{"formula": "C7Mo3Si4", "sg": "R3m", "case": "external pressure of 10 GPa", "xc": "GGA-PBEsol", "volume [Å³ per atom]": 11}